First-principles data

crystal & space group & theory & E$_f$ [eV per atom] \\
\hline
BaTi4S8 & R-3m & r²SCAN & -1.7 \\
Bi2MgHfO6 & P21/c & r²SCAN & -2.3 \\
LuHCl & R-3m & r2SCAN+rVV10 & -1.6 \\
TaTeS & R3m & rev-vdW-DF2 & -0.7 \\
KNaZrTe$_3$ & P2$_1$/m & r2SCAN+rVV10 & -1.1 \\
K$_2$InBr$_3$ & Cmcm & vdW-DF-cx & -1.4 \\
Ba5Hf3Sb2O15 & R3m & r²SCAN & -3.1 \\
Rb$_2$AgAsCl$_6$ & Fm-3m & HSE & -1.3 \\